Formula & Symmetry & Method & Atomic volume [Å3/atom] \\
\hline
InRhO3 perovskite & - & r2SCAN & 11.0 \\
Ni3Ga2Al & P4/mmm & PBEsol & 11.8 \\
Mg4Pd5Cu & P4/mmm & MACE-MPA-0 (machine-learned potential) & 15.5 \\
MgSc4C2S & P-6m2 & r2SCAN & 17.6 \\